compound & symmetry & system & experiment & theory & remark & result \\
\hline
MnO2 & P42nm & neutral Mn vacancy, 36-atom cell & - & DFT-r2SCAN & - & net spin moment of the cell 1.001 μB; largest spin moment on one atom 2.687 μB \\
cubic NbSrKPO$_6$ & F$\bar{4}$3m & - & - & DFT-r2SCAN & - & lattice constant a 7.578 Å \\
trigonal MoWSe$_2$Te$_2$ & P3m1 & S-for-Se substitution (site 1 of 4), 1-in-12 replacement & - & DFT-r2SCAN & doubtful: it includes the strain energy of another functional's geometry & substitution energy -0.35 eV \\
AgCu2 & P-3m1 & (10-10) surface, 4.7 Å film & - & DFT-PBEsol & - & density of states within about 0.2 eV of the Fermi level 0.388 states/eV per atom \\
hexagonal EuCa & P$\bar{6}$m2 & (11$\bar{2}$0) face, film thickness 11.7 Å & - & DFT-r2SCAN & - & surface energy 0.54 J/m² \\
MgCdZnO3 & Cm & neutral Zn interstitial, 36-atom cell, from the pure elements & - & PET-OMAD-S (machine-learned potential) & - & defect formation energy 2.60 eV \\
hexagonal MoSTe & P6$_3$mc & - & - & PBE+D3(BJ) & - & volume 20.3 Å³ per atom \\
Zn2SSe & R3m & (11-20) surface, 5.8 Å film & - & DFT-PBEsol & - & ionization potential 5.82 eV \\
trigonal Ge$_2$SbGaTe$_5$ & P3m1 & neutral Sb-on-Te antisite defect (next to 3 Ga), 36-atom simulation cell & - & rVV10 & - & density of states within about 0.4 eV of the Fermi level 0.261 states/eV per atom \\
rhombohedral cadmium metatitanate & R3c & - & CdTiO3 (phase not stated): band gap 2.8 eV & DFT-PBE & - & calculated band gap 2.56 eV \\
trigonal AlInPSb & P3m1 & neutral Sb-on-Al antisite defect, 36-atom supercell, elemental reference states & - & DFT-PBEsol & doubtful & defect formation energy 1.92 eV \\
rhombohedral elemental bismuth & R$\bar{3}$m & (11$\bar{2}$0) face, film thickness 4.6 Å & - & DFT-PBE & - & mean distance to the nearest neighbour 3.073 Å; distance between the film's outermost nuclei 1.924 Å; shortest distance between two atoms 3.073 Å \\
monoclinic SnMgO$_2$ & Pm & neutral O vacancy (site 4 of 6), 24-atom simulation cell & - & rev-vdW-DF2 & - & mean outward shift of the defect site's first shell of neighbours -0.047 Å; largest shift of a host atom 0.310 Å \\
hexagonal lithium niobite & P6$_3$/mmc & neutral O vacancy, 32-atom simulation cell & - & DFT-r2SCAN & - & mean outward shift of the defect site's first shell of neighbours 0.036 Å; largest shift of a host atom 0.080 Å \\
monoclinic FeMnGe$_2$ & P2$_1$ & - & - & PET-OMat-S (machine-learned potential) & - & energy of formation -0.12 eV per atom \\
marcasite-type ruthenium diarsenide & - & neutral N interstitial, 24-atom simulation cell & - & DFT-PBE & doubtful: the moment doesn't fit the electron count, so bands are partly filled on this k-mesh & net spin moment of the cell 0.871 μB; largest spin moment on one atom 0.195 μB \\
tetragonal WZrTe$_8$ & P422 & (100) face, film thickness 6.5 Å & - & DFT-PBEsol & - & work function 4.69 eV \\
orthorhombic ordered AlSe$_{0.5}$S$_{0.5}$ & Pmn2$_1$ & (100) face, film thickness 5.6 Å & - & PBE0@PBE & - & ionization potential 5.75 eV \\
GaNbS2Se2 & Pm & sheet, 2 layers & - & PBE+D3(BJ) & - & mean distance to the nearest neighbour 2.437 Å; height between the outermost atoms 9.004 Å; mean spacing of the layers 5.876 Å \\
SrH2 & Fm-3m & (110) surface, 8.3 Å film & - & DFT-HSE06 & - & electron affinity 1.38 eV \\
hexagonal MoZrS$_4$ & P$\bar{6}$m2 & neutral Mo-on-Zr antisite defect, 24-atom simulation cell & - & DFT (LDA) & - & density of states within about 0.4 eV of the Fermi level 0.334 states/eV per atom \\
rocksalt lead monotelluride & Fm$\bar{3}$m & (001) face, film thickness 19.7 Å & PbTe (Fm-3m): electron affinity 4.7 eV & DFT-HSE06 & - & electron affinity 3.50 eV \\
orthorhombic ordered Ge$_{0.25}$Si$_{0.75}$O$_2$ & Cmmm & P-for-O substitution (site 1 of 3), 1-in-16 replacement & - & DFT-PBEsol & - & net spin moment of the cell 1 μB; largest spin moment on one atom 0.335 μB \\
monoclinic Mg$_3$Al$_3$InSc$_2$O$_{12}$ & Cm & - & - & SevenNet-0 (machine-learned potential) & - & transverse speed of sound in a polycrystal 4.072 km/s; elastic Debye temperature 605.8 K \\
monoclinic Pt$_3$SSe$_5$ & Cm & two-dimensional crystal, 1 layer thick & - & PBE+D3(BJ) & - & cleavage energy 0.62 J/m² \\
trigonal ZrHf$_2$S$_6$ & P$\bar{3}$m1 & As-for-S substitution (site 1 of 3), 1-in-24 replacement & - & vdW-DF-C09 & doubtful: the moment doesn't fit the electron count, so bands are partly filled on this k-mesh & net spin moment of the cell 0.706 μB; largest spin moment on one atom 0.278 μB \\
monoclinic Pb$_2$SnMg$_3$S$_3$Se$_3$ & Cm & - & - & PBE0@PBE & - & calculated band gap 1.76 eV \\
α-vanadia & Pmmn & (010) face, film thickness 11.7 Å & - & DFT (LDA) & doubtful: it includes the strain energy of another functional's geometry & surface energy 0.92 J/m² \\
monoclinic ordered Sn$_{0.75}$Ge$_{0.25}$O$_2$ & P2/m & Ga-for-Sn substitution (site 2 of 2), 1-in-6 replacement & - & DFT-PBEsol & - & lattice constant a 4.660 Å; lattice constant b 3.111 Å; lattice constant c 9.359 Å; mean distance from the doped site to its 6 nearest neighbours 1.990 Å; change in volume per atom -1.664 % \\
monoclinic scandium orthoaluminate & C2/m & (001) face, film thickness 5.8 Å & - & rigid-ion Morse (force field) & - & surface energy 1.99 J/m² \\
Co2NiSi6 & P-3m1 & (10-10) surface, 6.5 Å film & - & DFT-PBEsol & - & mean distance to the nearest neighbour 2.264 Å; distance between the film's outermost nuclei 5.351 Å; shortest distance between two atoms 2.249 Å \\
monoclinic ordered Ge$_{1.5}$Si$_{1.5}$N$_4$ & Pm & - & - & MACE-MPA-0 (machine-learned potential) & - & energy of formation -0.63 eV per atom \\